bare TiN(100), (3-aminopropyl)triethoxysilane adsorbed, 1.16 nm² cell
functional: r2SCAN+rVV10
remark: crowded by its periodic images
shortest Si–N distance between the molecule and the surface (Si in the molecule, N in the surface): 1.77 Å
shortest O–Ti distance between the molecule and the surface (O in the molecule, Ti in the surface): 2.08 Å
shortest N–Ti distance between the molecule and the surface (N in the molecule, Ti in the surface): 2.37 Å
maximum Si-O bond elongation upon adsorption: 13 %
Q_Bader(adsorbate): -0.06 e

amorphous Si₃N₄ surface with 4.3 NH₂ nm⁻² and 4.3 NH nm⁻², dichlorodimethylsilane adsorbed, 1.16 nm² cell
functional: r2SCAN+rVV10
remark: one patch of a glass that a learned potential made; the slab has a lower form
shortest Si–N distance between the molecule and the surface (Si in the molecule, N in the surface): 1.84 Å
shortest Cl–H distance between the molecule and the surface (Cl in the molecule, H in the surface): 2.40 Å
maximum Si-Cl bond elongation upon adsorption: 15 %
Q_Bader(adsorbate): -0.04 e

amorphous Si₂N₂O (1.7 NH₂/nm², 3.4 OH/nm², 3.4 NH/nm²), SiH3Cl adsorbed, 1.18 nm² cell
functional: r2SCAN+rVV10
remark: one patch of a glass that a learned potential made; the slab has a lower form
shortest Si–N distance between the molecule and the surface (Si in the molecule, N in the surface): 3.03 Å
Q_Bader(adsorbate): -0.01 e